DFT results

With r2SCAN meta-GGA, we obtain for Ni$_{3}$CuFe in Imm2 a heat of formation of -0.01 eV atom⁻¹. Calculations on Pt$_{3}$Nb in I4/mmm (+1.2% biaxial strain in the (001) plane) with r2SCAN meta-GGA yield a mean Fermi speed of 4.763 10⁵ m/s, a ΔE vs. the undeformed cell of 4.274 meV/atom and a mean biaxial stress (tension positive) of 3.859 GPa. With TM, we obtain for ZnAsP in P3m1 a heat of formation of 0.13 eV atom⁻¹. With HSE06 hybrid DFT, we obtain for Zn$_{5}$NiTi$_{2}$ in I4/mmm (-1% biaxial strain in the (110) plane) a computed energy band gap of 0.00 eV. With HSE06 hybrid DFT, we obtain for Rb2LiAuH6 in I4/mmm (-0.5% uniaxial strain along [100]) a computed energy band gap of 3.61 eV. Calculations on SnGa$_{3}$Ag$_{12}$ in P4/mmm with r2SCAN meta-GGA yield a ρ$_{calc}$ of 9.663 g/cm3, an average nearest-neighbor distance ⟨d$_{NN}$⟩ of 2.878 Å, an a-axis lattice constant of 4.111 Å, a lattice constant c of 16.50 Å and an average of the 12 shortest interatomic distances from the Ga site of 2.888 Å. With rev-vdW-DF2, we obtain for GeCl3 in R-3 (at 1 GPa) a computed lowest direct bandgap of 3.304 eV. Calculations on thiourea (CH4N2S) phase VI in Pnma with r2SCAN+D3(BJ)-ATM yield a direction-averaged hole mass m$_{h}$ (harmonic mean) of 2.175 m₀. Calculations on Ta$_{5}$Zr$_{2}$ in I4/mmm (on the lattice of Ti2Ta5) with r2SCAN meta-GGA yield an electronic DOS in a window of about ±0.2 eV centered on the Fermi energy of 1.296 states/eV per atom. Calculations on NaGdRuH6 in F-43m with r2SCAN meta-GGA yield a volume per atom of 9.7 Å³/atom. Calculations on Al$_{2}$Ti$_{6}$O in P$\bar{3}$m1 (at 3 GPa) with WC yield a reflectance R at λ = 589 nm of 55.32 %, an index of refraction at 589 nm of 3.052, a 589 nm extinction coefficient of 3.302, an index of refraction at 193 nm of 1.559 and a 193 nm extinction coefficient of 1.916. With DFT (PBEsol), we obtain for VCu5 in Cmmm (on the lattice of VIr5) a magnetization M of 0.43 μ_B/atom. With HSE06 hybrid DFT, we obtain for MoSnNa$_{2}$N$_{4}$ in I$\bar{4}$ a m$_{e}$* of 0.51 m₀. With HSE06 hybrid DFT, we obtain for CsSiN in P4/nmm a ρ$_{calc}$ of 2.765 g/cm3, an average nearest-neighbor distance ⟨d$_{NN}$⟩ of 2.115 Å, an a-axis lattice constant of 5.806 Å, a lattice constant c of 6.234 Å and an average distance from the Si site to its first coordination shell of 1.578 Å. With mBEEF, we obtain for lithium aluminum diselenide in I$\bar{4}$2d a heat of formation of -1.26 eV atom⁻¹. With r2SCAN meta-GGA, we obtain for Sn$_{4}$Se$_{5}$ in I4/m a volume per atom of 27.6 Å³/atom.